Calculated properties

Task: estimate the r²SCAN+rVV10 result for orthorhombic sodium metaborate (space group Cmc2₁).
Answer: net magnetic moment 0.00 μB per atom